Computed values

TASK on r²SCAN+rVV10 geometries gives a polar Pca2_1 Hf0.5Zr0.5O2(111) slab between the (0001) faces of two ruthenium electrodes shorted together (6 cation planes thick, ordered alloy, hcp Ru strained to fit the film, abrupt single-domain model, polarization counted from cubic fluorite, with W in place of all the outermost cations and 1 O added for each outermost cation at its top interface) (remark: not checked against measurements) a difference between the polarities in the two interfaces' mean electron barrier (polarized up minus down) of -0.35 eV.